When Fe3GaN in Cmcm is calculated with r2SCAN, the calculated band gap is 0.00 eV.
When RbAg2VCl8 in P-1 is calculated with r²SCAN+rVV10, the field gradient Vzz (Rb) is -2.21 ×10²¹ V/m², the field gradient's asymmetry (Rb) is 0.97, the quadrupole coupling size (Rb) is 7.14 MHz, the highest NQR line (Rb) is 4.09 MHz, the field gradient Vzz (Ag) is -2.65 ×10²¹ V/m² and the field gradient's asymmetry (Ag) is 0.95.
We ran r2SCAN on Ra3OsO6 in I4/m and found that its electrons per atom (filled shells, Os 5d) is 5.0, its band centre from the Fermi level (filled shells, Os 5d) is -5.12 eV, its electrons per atom (filled shells, O 2p) is 5.1 and its band centre from the Fermi level (filled shells, O 2p) is -3.20 eV.
We ran r2SCAN on MgIn3 in I4/mmm and found that its volume is 24.3 Å³ per atom.
When NaTl2PaSe4 in P2/m is calculated with r²SCAN+rVV10, the mean Bader charge (Na) is 0.85 e, the mean Bader charge (Tl) is 0.56 e, the mean Bader charge (Pa) is 2.13 e and the mean Bader charge (Se) is -1.03 e.
When HfCoSn in P-62m is calculated with r2SCAN, the states at Fermi level with spin-orbit coupling is 0.21 per eV per atom.
When Hf2ZrPd in P4/mmm is calculated with r2SCAN, the field gradient Vzz (Hf) is 5.76 ×10²¹ V/m², the field gradient's asymmetry (Hf) is 0.00, the quadrupole coupling size (Hf) is 469 MHz, the highest NQR line (Hf) is 101 MHz, the field gradient Vzz (Zr) is 4.52 ×10²¹ V/m² and the field gradient's asymmetry (Zr) is 0.00.
We ran r2SCAN on AgAu3Ga in P21/m and found that its states at Fermi level with spin-orbit coupling is 0.32 per eV per atom.
When Au4Ga2Bi3 in C2/m is calculated with r2SCAN, the formation energy is -0.04 eV per atom.
When Sc2FeGa in P4/mmm is calculated with r2SCAN, the mean Bader basin volume (Sc) is 11.7 Å³, the mean Bader basin volume (Fe) is 22.4 Å³ and the mean Bader basin volume (Ga) is 25.1 Å³.
We ran r²SCAN shifted to the HSE06 gap on KVO2(HPO4) in Pbca and found that its onset of direct absorption at 1 per μm is 3.91 eV, its calculated onset above band gap is 0.08 eV, its onset of direct absorption at 10 per μm is 4.21 eV, its direct absorption at 589 nm is 0.00 per μm and its efficiency of an ideal solar cell 0.5 μm thick by direct absorption is 0.1 %.
When CeSn3 in Pm-3m is calculated with r2SCAN, the electrons per atom (filled shells, Sn 5p) is 2.4 and the band centre from the Fermi level (filled shells, Sn 5p) is -2.89 eV.
When SrAuIn4 in Cmcm is calculated with r2SCAN, the mean Bader charge (Sr) is 1.36 e, the mean Bader charge (Au) is -1.23 e and the mean Bader charge (In) is -0.03 e.
We ran r2SCAN on CaRu2Ge2 in Fddd and found that its quadrupole coupling size (Ru) is 102 MHz, its highest NQR line (Ru) is 30.7 MHz, its field gradient Vzz (Ge) is 17.9 ×10²¹ V/m², its field gradient's asymmetry (Ge) is 0.64, its quadrupole coupling size (Ge) is 84.9 MHz and its highest NQR line (Ge) is 13.7 MHz.
When Sc4GeAsSe2 in P2/m is calculated with r2SCAN, the bulk modulus is 85 GPa.
When the 197Au Mössbauer spectrum of TiCuAuZn in F-43m is calculated with r2SCAN, the quadrupole splitting (Au) is 0.00 mm/s.